Simulation summary

Compound  Space group  Case  Functional  Remark  Volume per atom [Å³/atom]
tetragonal SrCaLi  P4/nmm, tetragonal  -  HSE06  -  42.1
monoclinic Pb₅C₂Ge₃  Cm, monoclinic  -  PET-OMat-S (machine-learned potential)  -  27.1
monoclinic ordered Sc₀.₂₅In₀.₂₅Al₀.₅N  P2/m, monoclinic  external pressure of 4 GPa  PET-MAD-S 1.6 (machine-learned potential)  -  9.9
LaY  P4/mmm  -  GGA-PBEsol  doubtful  32.8
monoclinic Cu₂HgTiSSe₃  Cm, monoclinic  -  CAM-B3LYP  -  23.3
tetragonal HfNi₂Si₂  I4/mmm, tetragonal  +1% axial strain in the [001] direction  PET-OMat-S (machine-learned potential)  -  13.5
InGa6P7  R3m  -1% biaxial strain in the (0001) plane  r²SCAN  -  20.7
hexagonal Si₃C  P6₃mc, hexagonal  -  LDA  -  14.4